Simulation summary

Q: What does r2SCAN give for Co on the Ti site at the (101) twin boundary in C54 TiSi2 (most stable site, one solute atom per 0.80 nm², with a the shortest axis and c the longest)?
A: The d_min(Co-Si) at the Co solute is 2.35 angstrom, the d_min(Co-Ti) at the Co solute is 3.03 angstrom, the Bader charge on the Co solute atom is -0.26 e and the V_Voronoi of the Co solute is 13.3 Å^3.

Task: estimate the optB88-vdW//rev-vdW-DF2 result for Rh(C2H4)2(acac) adsorbed on Rh(111) precovered with 1.3 acac per nm² (1.57 nm² cell, acac: acetylacetonate) (remark: the same calculation in rev-vdW-DF2 missed its lab check on clean surfaces; it may split as it lands).
Answer: weakening of adsorption relative to the clean surface (positive if weaker) 0.07 eV

Q: What does binary-encounter-Bethe (BEB) theory on G0W0 levels//ωB97X-D3(BJ) give for gaseous B(NH2) (name: amidoboron) (remark: not checked against measurements)?
A: The peak position of the electron-impact ionization cross section is 69 eV.

Task: estimate the HSE06 on r2SCAN geometries result for a Zn atom (bonded to 4 O; 3.54 Å from the defect) at an O vacancy (charge +2; the missing O was bonded to 1 Ga and 2 Zn; nearest metals Zn at 1.7 Å, Ga at 2.6 Å, Zn at 3.1 Å, Zn at 3.2 Å and Ga at 3.3 Å) in amorphous gallium-zinc oxide (1:2 Ga:Zn) (remark: such values missed their lab check; a learned potential made the glass).
Answer: nuclear quadrupole coupling constant C_Q of ⁶⁷Zn 14.4 MHz

Q: What does r2SCAN give for F on O's site next to Y on Zr's site in ZrSiO4 in I41/amd (charge 0)?
A: The mean Bader charge on 3 O atoms at 3.3 Å from the defect centre is -1.49 e and the mean Bader charge on 3 O atoms at 3.5 Å from the defect centre is -1.49 e.

Task: estimate the r2SCAN on r2SCAN+rVV10 geometries result for the reaction Si-O + CH3OH → Si-OCH3 + H-O of one molecule with one Si-O bond in vitreous Si2N2O (at one 1.61 Å bond picked as typical, with the attacked Si bonded to 3 O and 1 N, and the leaving O to 2 Si at an angle of 114° to the bond) (remark: barely checked against measurements; a learned potential made the glass; probably about 0.2 eV too low, to judge by coupled cluster on molecules; the attacked bond doesn't fully break).
Answer: energy of the transition state with respect to the separated reactants (free molecule and glass) 4.06 eV and ΔE‡ relative to the molecule's lowest minimum beside the bond 2.07 eV

Task: estimate the HSE06 + Boltzmann transport with a constant mean free path result for NiTa2Se7 in C2/m (r2SCAN structure, axes b < a < c) (remark: not checked against measurements; without dispersion, so weakly bound layers or chains may lie too far apart; its Fermi surface is small, so slight doping could change this greatly).
Answer: orbital MR (B ⊥ I, Bλ = 100 T nm, three-axis average) 2.1 %, orbital MR (B ⊥ I, Bλ = 1000 T nm, three-axis average) 52 %, orbital Δρ/ρ (B ∥ I, three-axis average, Bℓ = 100 T nm) 0.90 % and orbital Δρ/ρ (B ∥ I, three-axis average, Bℓ = 1000 T nm) 7.7 %

Task: estimate the PBEsol result for the band of the antisymmetric B-Cl stretch of Cl bonded to B (one mode per cell) at the reacting site after the step BCl3(g) → BCl2* + Cl* (at two bonded surface atoms (bare Si and bare Si)) on otherwise H-terminated Si(110) (1.3 nm² cell) (remark: not checked against measurements; the product may have lower forms).
Answer: out-of-plane IR intensity per cell 0.5 km/mol

Q: What does r2SCAN give for an O atom (bonded to 3 Ga; 3.50 Å from the defect) at interstitial H (charge +1; as a hydroxyl; nearest metals Ga at 2.5 Å, Ga at 2.6 Å, Ga at 3.1 Å, Ga at 3.4 Å and Ga at 3.5 Å) in amorphous gallium-zinc oxide (5:1 Ga:Zn) (remark: not checked against measurements; a learned potential made the glass; without the cell's charged background, about 0.2 eV higher per unit of positive charge; with the core hole its sign may differ)?
A: The O 1s binding energy shift in the initial-state approximation, relative to the O mean in the pristine film is -0.03 eV and the O 1s binding energy shift in the initial-state approximation, relative to the same atom without the defect is 0.21 eV.

Q: What does CCSD(T)//ωB97X-D3(BJ) give for the reaction of MoO2Br2 with PH3 to form MoO2(PH2)Br and HBr in the gas phase (remark: the same calculation in ωB97M-V missed its lab check on transition metals' reaction enthalpies)?
A: The Δ_rH(298 K) is 85.2 kJ/mol.

Task: estimate the HSE06 ΔSCF on r2SCAN geometries result for an O atom (neighbours Zn at 1.95 Å (which has 4 O), Zn at 1.97 Å (4 O), Zn at 1.99 Å (4 O), Zn at 2.01 Å (4 O); 2.16 Å from the defect) at an O vacancy (charge +2; the missing O was bonded to 4 Zn; nearest metals Zn at 2.1 Å, Zn at 2.4 Å, Zn at 2.5 Å, Zn at 2.5 Å and Zn at 3.0 Å) in amorphous gallium-zinc oxide (1:5 Ga:Zn) (remark: not checked against measurements; a learned potential made the glass; without the cell's charged background, about 0.2 eV higher per unit of positive charge).
Answer: core-electron binding energy shift ΔCEBE of O 1s from the O mean in the defect-free film 0.34 eV

Task: estimate the r2SCAN result for As on N's site next to Zn on Ga's site in wurtzite GaN in P63mc (charge -1, atom: Ga with 3 N at 1.94 to 1.95 Å and 1 As at 2.24 Å, 2.2 Å from the defect).
Answer: ground-state Bader charge of Ga 1.38 e and Δq_Bader(Ga) relative to the pristine bulk -0.23 e

Q: What does DD-PBE0 on HSE06 geometries give for the Mg_Al–Mg_Al center in theta-Al2O3 in C2/m (charge 0, spin 1, on the Al site with 6 O at a mean 1.93 Å and the Al site with 6 O at a mean 1.93 Å, about Ci symmetry, nucleus: O with 2 Al at 1.75 to 1.92 Å and 2 Mg at 2.01 to 2.06 Å, 2.83 Å from the atom with the most spin, mean of 2 alike)?
A: The isotropic part of the ¹⁷O hyperfine tensor is -1.56 MHz, the anisotropic ¹⁷O hyperfine coupling constant b (A∥ = a + 2b) is -2.14 MHz, the nuclear quadrupole coupling constant of ¹⁷O is -2.02 MHz and the Voronoi spin population of the atom is 0.021 electrons.

Q: What does LC-ωPBE-D3(BJ)/SMD//B3LYP-D4 give for the transformation of SiH3(CH3) plus H2O into SiH2(OH)(CH3) plus H2 under aqueous conditions (undissociated molecules at 1 mol/L in pure water, no explicit solvent) (remark: checked against only a few measurements)?
A: The free energy of reaction ΔG_r (T = 25 °C) is -61.5 kJ/mol.

Task: estimate the r2SCAN with half a core hole result for an O atom (neighbours Ga at 1.82 Å (which has 4 O), Zn at 1.93 Å (4 O), Zn at 1.94 Å (4 O)) in amorphous gallium-zinc oxide (2:1 Ga:Zn) (defect-free, quenched sample 2, 1 eV broadening, energy scale calibrated to ZnO's measured peak) (remark: not checked against measurements; a learned potential made the glass).
Answer: σ_peak (O K-edge absorption, 1st of 2 peaks) 1.45 Mb and O K-edge XAS peak cross-section (peak 2 of 2) 0.53 Mb

Q: What does r2SCAN ΔSCF on r2SCAN+rVV10 geometries give for an O atom (in C4H9O; bonded to C, and to Hf of the surface) of reacted tBuOH (split into C4H9O (on Hf) and H (on O)) on pristine monoclinic HfO2(-111) (coverage 0.76 per nm²) (remark: not checked against measurements; other products may be lower)?
A: The core-level O 1s binding-energy shift (relative to O bonded to H and C in gaseous tBuOH) is -2.68 eV, the initial-state part of the O 1s shift (relative to O bonded to H and C in gaseous tBuOH) is -0.17 eV and the final-state (screening) part of the O 1s shift (relative to O bonded to H and C in gaseous tBuOH) is -2.51 eV.

Q: What does r2SCAN+rVV10 on rescaled r2SCAN geometries give for interstitial I in Mo in Im-3m (most stable site, I next to 9 Mo, host Mo displaced off the lattice sites, I taken from I2 gas) (remark: not checked against measurements; the small cell strains the interstitial, raising its energy)?
A: The solution energy without ZPE correction is 10.92 eV and the ZPE-corrected solution energy (ZPE from r2SCAN) is 10.96 eV.

Q: What does transition-state theory on r2SCAN+rVV10 give for the reaction O-AlH2(NEtMe2)* + H2O → O-AlH(OH)(NEtMe2)* + H2 (co-reactant's ligand exchange; following O-H* + AlH3(NEtMe2) → O-AlH2(NEtMe2)* + H2; the grafted Al is bonded to one O of the surface) on α-cristobalite SiO2(101) with a single-silanol density of 4.9 nm⁻² (1.63 nm² cell) (remark: this method missed its lab check on barriers)?
A: The log10 surface reaction rate constant (s⁻¹, from the adsorbed state, 400 °C) is 8.9.

Task: estimate the HSE06 ΔSCF result for an O atom (bonded to 1 Al at 1.81 Å and 2 Ga at 1.88 to 1.94 Å; 4.5 Å from the defect's centre; 0.1 Å into the amorphous Al2O3 from the interface) at an O vacancy (charge +2; 0.2 Å into the amorphous InGaZnO4 from the interface) in a stack of a-Al2O3/a-InGaZnO4 stack (remark: atoms' shifts narrowly missed their lab check; one small model of the interface; includes a wider rearrangement of the stack; not converged with the cell's size).
Answer: O 1s binding energy shift with respect to the same atom without the defect 0.77 eV

Task: estimate the ωB97M-V/SMD//B3LYP-D4 result for the second intermediate in the aqueous cleavage of the Zn-O bond of Zn(OH)(H2O)2-OGa(OH)2(H2O) (a cluster model of an oxide of In, Ga, Zn or Sn, such as IGZO or ITO) by HF2⁻ (3 further explicit waters, etchant at 1 mol/L, a path on which the metal first binds the new group; at this point: with the bond whole and a new group other than water on the metal).
Answer: WBI(Zn–O_leaving) 0.11

Task: estimate the LAK on r2SCAN geometries result for an O atom (bonded to 3 In and 1 Zn; 3.66 Å from the defect) at an O vacancy (charge +2; the missing O was bonded to 2 In and 2 Zn; nearest metals Zn at 2.3 Å, In at 2.4 Å, In at 2.4 Å, Zn at 2.7 Å and In at 3.8 Å) in amorphous indium-zinc oxide (5:1 In:Zn) (remark: such values missed their lab check; a learned potential made the glass).
Answer: ¹⁷O quadrupolar coupling constant C_Q 1.36 MHz

Task: estimate the B3LYP-D4/C-PCM result for the fourth transition state in the aqueous cleavage of the Si-N bond of Si(NH2)2(OH)-NH2 (a cluster model of silicon nitride) by HO2⁻ (keeping its O-O bond) (3 further explicit waters, etchant at 1 mol/L, associative path; at this point: Si-N breaks).
Answer: silicon–nitrogen separation along the bond to the leaving group 2.810 angstrom and imaginary frequency magnitude 71 cm⁻¹

Task: estimate the TASK on r2SCAN geometries result for GaP (F-43m) at a substitutional Be doping level of 7.7×10²⁰ cm⁻³ (Ga-site dopant fraction x = 3.12%) (periodic array of neutral dopants, at the undoped r2SCAN lattice, no spin-orbit coupling) (remark: the same calculation in HSE06 missed its lab check).
Answer: optical m* for p-type carriers 0.442 mₑ and bare free-carrier plasmon energy 1.55 eV

Task: estimate the HISS result for a Si dangling bond (backed by two Si and one Ge) with N in place of the Si near the interface of SiO2 on Si0.75Ge0.25(110) strained to Si (0.9 Å into the Si0.75Ge0.25 from interface 2) (remark: one site in one model; shallow levels aren't counted).
Answer: stable charge from the valence band maximum to the conduction band minimum of Si0.75Ge0.25 0.00 e